Computed values

We ran r²SCAN+rVV10 on FeIn₂TeSe₃ (P1, no. 1) and found that its average on-site force constant of Fe is 107 N/m, its average on-site force constant of In is 130 N/m, its average on-site force constant of Te is 110 N/m and its average on-site force constant of Se is 111 N/m.

When BaPH (R3m) is calculated with r2SCAN, the average on-site force constant of Ba is 60 N/m, the average on-site force constant of P is 140 N/m and the average on-site force constant of H is 104 N/m.

When Ca(OH)2 (P21/c) is calculated with r2SCAN, the average on-site force constant of Ca is 138 N/m, the average on-site force constant of O is 334 N/m and the average on-site force constant of H is 268 N/m.

We ran r2SCAN on BiGaSeO6 (P-31c) and found that its average on-site force constant of Bi is 141 N/m, its average on-site force constant of Ga is 299 N/m, its average on-site force constant of Se is 626 N/m and its average on-site force constant of O is 225 N/m.

We ran r²SCAN+rVV10 on Bi₃InTe₆ (R3m, no. 160) and found that its average on-site force constant of Bi is 75 N/m, its average on-site force constant of In is 70 N/m and its average on-site force constant of Te is 70 N/m.

When C7H7ClCoN2O4 (C2/c) is calculated with r²SCAN+rVV10, the average on-site force constant of Co is 154 N/m, the average on-site force constant of C is 852 N/m, the average on-site force constant of O is 432 N/m, the average on-site force constant of N is 856 N/m, the average on-site force constant of H is 230 N/m and the average on-site force constant of Cl is 37 N/m.

We ran r2SCAN on HoCuIn (P-62m) and found that its average on-site force constant of Ho is 97 N/m, its average on-site force constant of Cu is 72 N/m and its average on-site force constant of In is 100 N/m.

When Co₂MnSe₄ (C2/m, no. 12) is calculated with r2SCAN, the average on-site force constant of Co is 172 N/m, the average on-site force constant of Mn is 76 N/m and the average on-site force constant of Se is 126 N/m.

When CuMn₂CrO₆ (P1, no. 1) is calculated with r²SCAN+U, the average on-site force constant of Cu is 171 N/m, the average on-site force constant of Mn is 333 N/m, the average on-site force constant of Cr is 370 N/m and the average on-site force constant of O is 205 N/m.

We ran r2SCAN on BaMo₂O₅(SeO₃)₂ (Cmc2₁, no. 36) and found that its average on-site force constant of Ba is 75 N/m, its average on-site force constant of Mo is 741 N/m, its average on-site force constant of Se is 524 N/m and its average on-site force constant of O is 249 N/m.

We ran r2SCAN on CuAu-ordered GaAlN2 (P-4m2) and found that its average on-site force constant of Ga is 308 N/m, its average on-site force constant of Al is 347 N/m and its average on-site force constant of N is 328 N/m.

We ran r2SCAN on Ag₅(PO₄)Se (P4/nmm, no. 129) and found that its average on-site force constant of Ag is 66 N/m, its average on-site force constant of P is 889 N/m, its average on-site force constant of O is 294 N/m and its average on-site force constant of Se is 94 N/m.

When CsSmSiS₄ (P2₁2₁2₁, no. 19) is calculated with r²SCAN+rVV10, the average on-site force constant of Cs is 29 N/m, the average on-site force constant of Sm is 129 N/m, the average on-site force constant of Si is 324 N/m and the average on-site force constant of S is 141 N/m.

We ran r²SCAN+rVV10 on Cs₂HfS₃ (Cmcm, no. 63) and found that its average on-site force constant of Cs is 29 N/m, its average on-site force constant of Hf is 274 N/m and its average on-site force constant of S is 114 N/m.

We ran r2SCAN on Ti₃Si (P4₂/n, no. 86) and found that its average on-site force constant of Ti is 132 N/m and its average on-site force constant of Si is 187 N/m.

We ran r²SCAN+U on CeSiBO₅ (P3₁, no. 144) and found that its average on-site force constant of Ce is 185 N/m, its average on-site force constant of Si is 746 N/m, its average on-site force constant of B is 495 N/m and its average on-site force constant of O is 338 N/m.

When Pr2O2S (P-3m1) is calculated with r2SCAN, the average on-site force constant of Pr is 201 N/m, the average on-site force constant of O is 144 N/m and the average on-site force constant of S is 101 N/m.

We ran r2SCAN on europium hydroxide (Eu(OH)₃) (P6₃/m, no. 176) (remark: Force constants that were fitted to randomly displaced supercells do give a clearly imaginary mode, which these waves may have missed) and found that its average on-site force constant of Eu is 214 N/m, its average on-site force constant of O is 358 N/m and its average on-site force constant of H is 282 N/m.

We ran r2SCAN on Nb₄N₅ (I4/m, no. 87) and found that its average on-site force constant of Nb is 252 N/m and its average on-site force constant of N is 232 N/m.

We ran r2SCAN on Cu₇Ag (I4/mmm, no. 139) and found that its average on-site force constant of Cu is 107 N/m and its average on-site force constant of Ag is 152 N/m.

We ran r2SCAN on Ca2MoO5 (C2) and found that its average on-site force constant of Ca is 141 N/m, its average on-site force constant of Mo is 723 N/m and its average on-site force constant of O is 216 N/m.

We ran r²SCAN+rVV10 on GaSiSe (R-3m, no. 166) and found that its average on-site force constant of Ga is 150 N/m, its average on-site force constant of Si is 226 N/m and its average on-site force constant of Se is 128 N/m.

We ran r²SCAN+U on Tm₂Mn₂O₇ (Fd-3m, no. 227) and found that its average on-site force constant of Tm is 228 N/m, its average on-site force constant of Mn is 431 N/m and its average on-site force constant of O is 228 N/m.

When CuRuF₆ (P-1, no. 2) is calculated with r2SCAN, the average on-site force constant of Cu is 197 N/m, the average on-site force constant of Ru is 675 N/m and the average on-site force constant of F is 144 N/m.

When BaSr₂(PO₄)₂ (R-3m, no. 166) is calculated with r2SCAN, the average on-site force constant of Ba is 133 N/m, the average on-site force constant of Sr is 93 N/m, the average on-site force constant of P is 999 N/m and the average on-site force constant of O is 310 N/m.

We ran r2SCAN on La₃Ni₄Ge₄ (Immm, no. 71) and found that its average on-site force constant of La is 88 N/m, its average on-site force constant of Ni is 82 N/m and its average on-site force constant of Ge is 125 N/m.

When europium(II) bromide (EuBr₂) (P4/n, no. 85) is calculated with r²SCAN+rVV10, the average on-site force constant of Eu is 65 N/m and the average on-site force constant of Br is 53 N/m.

When Nb₂NiSe₂S₄ (C2/m, no. 12) is calculated with r²SCAN+rVV10, the average on-site force constant of Ni is 188 N/m, the average on-site force constant of Nb is 275 N/m, the average on-site force constant of Se is 145 N/m and the average on-site force constant of S is 158 N/m.

We ran r²SCAN+rVV10 on gold(II) sulfate (AuSO₄) (P-1, no. 2) and found that its average on-site force constant of Au is 300 N/m, its average on-site force constant of S is 1104 N/m and its average on-site force constant of O is 359 N/m.

When MgCdTe2 (Pm) is calculated with r²SCAN+rVV10, the average on-site force constant of Mg is 77 N/m, the average on-site force constant of Cd is 76 N/m and the average on-site force constant of Te is 92 N/m.

We ran r2SCAN on Ga2Al2Sb2O9 (Pbam) and found that its average on-site force constant of Ga is 366 N/m, its average on-site force constant of Al is 315 N/m, its average on-site force constant of Sb is 307 N/m and its average on-site force constant of O is 256 N/m.

We ran r²SCAN+U on Bi2ZnFeO6 (R3) and found that its average on-site force constant of Bi is 188 N/m, its average on-site force constant of Zn is 120 N/m, its average on-site force constant of Fe is 225 N/m and its average on-site force constant of O is 132 N/m.